First-principles data

- Ti2S [No. 164], on the lattice of Zr2S: HSE12+SOC average DOS within approximately ±0.2 eV of the Fermi level 0.316 states/eV per atom